First-principles data

| crystal | symmetry | functional | remark | ΔH$_f$ [eV atom⁻¹] |
|---|---|---|---|---|
| SnPbS$_2$ | Pm, #6 | r²SCAN+rVV10 | - | -0.64 |
| FeGa$_2$O$_4$ | P-3m1, #164 | vdW-DF2 | doubtful: it includes the strain energy of another functional's geometry | -1.70 |
| Ta$_2$NbB$_4$ | Immm, #71 | SevenNet-l3i5 (machine-learned potential) | - | -0.78 |
| Ba$_2$CuN$_2$ | I4/mmm, #139 | HSE06 | doubtful: it includes the strain energy of another functional's geometry | -0.20 |
| Mn$_3$FeAu$_2$C$_2$ | Pm, #6 | r²SCAN+rVV10 | doubtful: it includes the strain energy of another functional's geometry | -0.08 |
| In$_5$N$_3$P$_2$ | R3m, #160 | TM | doubtful: it includes the strain energy of another functional's geometry | 0.09 |
| InGaBi$_2$ | I-42d, #122 | r²SCAN+SOC | doubtful: it includes the strain energy of another functional's geometry | -0.03 |
| Bi$_3$SbO$_4$F$_4$ | Cm, #8 | LDA | - | -1.87 |
| Sr2MgBN3 | P4/mmm | LDA | - | -1.25 |
| Pd$_7$Te | Fm-3m, #225 | HSE06 | doubtful: it includes the strain energy of another functional's geometry | -0.24 |
| Pb$_4$CdS$_5$ | I4, #79 | PBEsol | - | -0.55 |
| Sr3SeO6 | R-3 | r2SCAN | - | -2.29 |
| MgZn$_2$Te$_3$ | P3m1, #156 | r2SCAN | - | -0.71 |
| AlGa$_3$PAsSb$_2$ | Pm, #6 | HSE06 | - | -0.34 |
| CdMg4SSe4 | I-4m2 | PBEsol | - | -1.12 |
| Pt$_4$Pd$_4$ZnAg | C2/m, #12 | PET-MAD-S 1.6 (machine-learned potential) | - | -0.13 |